Calculated properties

r²SCAN+U and HSE06 predicts that ZnCoGeO4 [P4122] has a frequency of the highest polar LO mode of 705 cm-1.